- Ba2LaIn5As6 (barium lanthanum indium arsenide) [P3m1, trigonal]: r²SCAN ΔEf -0.87 eV/atom
- MnFeAs (manganese iron arsenide) [F-43m, cubic]: r²SCAN ΔEf -0.08 eV/atom
- ordered GeTe0.5S0.5 [Pmc2_1, orthorhombic]: r2SCAN+D4 ΔEf -0.11 eV/atom
- Li3Ca9Nd3Mg34Zn9 [R3m]: r²SCAN ΔEf -0.14 eV/atom
- Ba9Hf7O21 (barium hafnium oxide) [P4/mmm, tetragonal]: r²SCAN ΔEf -3.40 eV/atom
- Ir3PtSb4 (iridium platinum antimonide) [P6_3/mmc, hexagonal]: r²SCAN ΔEf -0.28 eV/atom
- Ca3Cu4WO8 (calcium copper tungsten oxide) [C2/m, monoclinic]: HSE ΔEf -1.90 eV/atom
- Ti3B8O6N8 [P-1, triclinic]: r²SCAN ΔEf -2.02 eV/atom
- Ca2FeNbO6 (calcium iron niobium oxide) [P2_1/c, monoclinic]: r2SCAN+U ΔEf -2.94 eV/atom
- CaFe4As2O24S4 [P-1, triclinic]: r2SCAN+rVV10 ΔEf -1.66 eV/atom
- PtTl6Se2 (platinum thallium selenide) [R-3, rhombohedral]: r2SCAN+rVV10 ΔEf -0.27 eV/atom
- Cs2Cu2SnS4 [Fddd]: r²SCAN ΔEf -0.85 eV/atom
- LaLuO3 (lanthanum lutetium oxide) [R-3, rhombohedral]: HSE ΔEf -3.56 eV/atom
- Ca6VMo5O24 (calcium vanadium molybdenum oxide) [P-1, triclinic]: r2SCAN+U ΔEf -2.64 eV/atom
- MoSb2O14S2 [R-3, rhombohedral]: r2SCAN+rVV10 ΔEf -1.50 eV/atom
- Ba3GeO5 [P4/ncc]: HSE ΔEf -2.56 eV/atom